Calculated properties

We ran an optimally tuned hybrid (PBE-based, with a spin-orbit correction) on TlIn5S8 (Cm, #8) and found that its calculated lowest direct band gap minus fundamental band gap from the optimally tuned hybrid is 0.07 eV.
We ran DFT (r2SCAN) on Y4RuIn3 (P4/mmm, #123) (remark: the magnetic order is undecided) and found that its maximum local magnetic moment is 0.12 Bohr magnetons, its J_s is 0.02 T, its unsigned degree of spin polarisation at E_F is 6 % and its energy by which FM order is favored over the best competing order is 4 meV per magnetic atom.
When MgNiIn4 (I4/mcm, #140) is calculated with r2SCAN+rVV10, the magnetic moment is 0.0 Bohr magnetons per atom.
We ran r2SCAN+rVV10 on Cs2Li2TiO4 (P-1, #2) and found that its crystal density is 4.34 g/cm3, its decomposition energy (negative if stable) is -17 meV per atom and its E_coh per atom is 4.82 eV per atom.
We ran optB86b-vdW on Cs2Se3 (Cmc21, #36) and found that its crystal density is 4.58 g/cm3 and its decomposition energy (negative if stable) is -31 meV per atom.
When a (101) slab of Y4CN (Imma, #74) is calculated with DFT (r2SCAN), the work function is 3.8 eV.
We ran G₀W₀@r2SCAN on LiSc4Ni3 (I4/mmm) and found that its hot-electron lifetime at 2 eV (G0W0) is 4.8 fs, its G0W0 electron inelastic scattering length at 2 eV is 1.1 nm, its G0W0 electron inelastic scattering length at 5 eV is 0.3 nm, its G0W0 hole lifetime at 2 eV is 6.4 fs and its inelastic mean free path (IMFP) of 2 eV holes from G₀W₀ is 0.6 nm.
We ran DFT (r2SCAN) on GaAl3O6 (R-3, #148) and found that its crystal density is 4.66 g/cm3, its decomposition energy (negative if stable) is 13 meV per atom and its E_coh per atom is 6.06 eV per atom.